## ZnS (P6₃mc, no. 186), wurtzite-type, stretched along [21̄1̄0] with transverse and shear stresses relaxed to zero
r2SCAN results
length of the most stretched Zn–S bond at 12.5% tensile strain: 2.436 angstrom
length of the most stretched Zn–S bond at 15% tensile strain: 2.462 angstrom
length of the most stretched Zn–S bond at 17.5% tensile strain: 2.491 angstrom
length of the most stretched Zn–S bond at 20% tensile strain: 2.519 angstrom
length of the most stretched Zn–S bond at 22.5% tensile strain: 2.549 angstrom
length of the most stretched Zn–S bond at 25% tensile strain: 2.581 angstrom

## bare molybdenum (110) substrate, band of the antisymmetric W-F stretch of F bonded to Mo and W (the higher in wavenumber of 2 such; one mode per cell) at the reacting site before the step WF4* → WF3* + F* (earlier: WF6 dissociates at its bond to F, then the fragment gives F to the face), simulation cell of 1.1 nm²
PBEsol results
mean bond length ⟨r⟩ of the stretching bonds: 1.961 angstrom